Calculated properties

A vanadium-on-Si substitution paired with a B-on-C substitution in 4H-silicon carbide in P6$_{3}$mc, No. 186 (4H polytype, charge 0, on the C site with 4 Si at 1.89 Å and the Si site with 4 C at 1.88 to 1.89 Å, atom: B with 1 V at 1.94 Å and 3 Si at 1.95 Å, part of the defect) was studied in r2SCAN ΔSCF (remark: such values missed their lab check, which had only other elements), where its B 1s core-level binding energy shift relative to substitutional B on the Si site in charge state -1 equals -2.95 eV, its initial-state B 1s binding-energy shift with respect to the B_Si defect with charge -1 equals -2.48 eV and its final-state contribution to the B 1s core-level shift relative to B on the Si site in charge state -1 equals -0.47 eV.